Simulation summary

HSE06 gives antiperovskite Sr3SbN (Pm-3m) a HSE06 birefringence at 193 nm of 0.000 and a HSE06 refractive index at 193 nm of 0.87.
r2SCAN gives CaMgGeO4 (Pnma) an atomic volume of 12.8 A^3/atom.
r2SCAN gives Ti3Co20B6 (Fm-3m) an atomic volume of 9.9 A^3/atom.
r2SCAN predicts that ν-DyBO3 (P-1) has a volumetric mass density of 6.66 g cm⁻³ and a decomposition energy ΔE_d (compound minus competing phases) of 23 meV atom⁻¹. Measurements on it find a density of 7.113 g/cm³ (χ-DyBO3 (triclinic), polymorph made under high pressure).
HSE06 predicts that Pd₃Rb₂Se₄ (Fddd, orthorhombic) has a calculated direct gap E_g^dir of 1.79 eV.
r2SCAN gives the (017) surface of Hg₃Li₄Mg (Immm, orthorhombic) a work function φ of 3.30 eV.
Meep, on r2SCAN+rVV10 with the gap of HSE06 gives LiSr2ReO6 (I4/m) (gap: HSE06, wavelength: 2000, pitch: 900, height: 1000) a flat-lens zone efficiency at λ = 2000 nm of 40.7 %.
r2SCAN predicts that the (100) surface of Ra2Ge (Pnma) has a surface energy per unit area of 0.48 J/m^2.
r2SCAN+rVV10 predicts that Al₃CuNb₂ (R3̄m, rhombohedral) has a shear modulus of elasticity of 129 GPa and an E-modulus of 307 GPa.
r2SCAN predicts that AuPb₃ (I4̄2m, tetragonal) has a volumetric mass density of 12.36 g cm⁻³, a decomposition energy ΔE_d (compound minus competing phases) of 1 meV atom⁻¹, a cohesive energy (E_coh) of 3.03 eV atom⁻¹ and a N(E_F) of 0.45 per eV per atom. In the lab, it shows a density of 12.8 g/cm³ (tetragonal).
r2SCAN+rVV10 gives FO₂RbSe (P2₁/m, monoclinic) a compression modulus of 22 GPa.
r2SCAN predicts that GaLuO₆Zn₃ (R3m, rhombohedral) has a lattice thermal conductivity along the a axis at room temperature from the Boltzmann transport equation with r2SCAN of 23.38 W/m·K, a lattice contribution to the thermal conductivity along b at room temperature (Boltzmann transport, r2SCAN meta-GGA) of 23.38 W/m·K, a κ_ph ∥ c (300 K, BTE, r2SCAN) of 10.37 W/m·K, a phonon mean-free-path at a normalised accumulated thermal conductivity of 0.5 at room temperature (Peierls–Boltzmann equation, r²SCAN) of 108.0 nm, an average LTC at room temperature excluding isotope scattering, from r2SCAN Boltzmann transport calculations of 19.62 W/m·K and a four-phonon scattering fraction for heat-carrying modes at room temperature from the Boltzmann transport equation with r2SCAN of 7.4 %.
r2SCAN+rVV10 gives the (107) surface of BaSc2O2 (I4/mmm) a work function φ of 2.82 eV.
r2SCAN predicts that the (101) surface of Pd2Ge (I4/mmm) has a surface energy per unit area of 0.96 J/m^2.
G0W0 from r2SCAN predicts that N₅Ti₈ (P4̄m2, tetragonal) has an inelastic lifetime τ of 2 eV electrons in the G0W0 approximation of 4.5 fs, a mean free path for inelastic scattering of 2 eV electrons at the G0W0 level of 0.9 nm, a mean free path for inelastic scattering of 5 eV electrons at the G0W0 level of 0.3 nm, a τ_h at 2 eV (G₀W₀) of 3.9 fs and a hole λ_inel (2 eV, G₀W₀) of 1.1 nm.
r2SCAN+rVV10 gives CuDy₃S₇Si (P6₃, hexagonal) a volumetric mass density of 5.64 g cm⁻³ and a decomposition energy ΔE_d (compound minus competing phases) of -44 meV atom⁻¹. When it is measured, the density is 5.591 g/cm³ (hexagonal, calculated from X-ray cell).